formula, symmetry, method, elastic constant C44 [GPa], Poisson's ratio (Hill average), longitudinal speed of sound in a polycrystal [km/s], transverse speed of sound in a polycrystal [km/s], elastic Debye temperature [K]
PtNi₂Cu₃, P6̄m2, EAM (force field), 39.15, 0.338, 4.215, 2.084, 304.8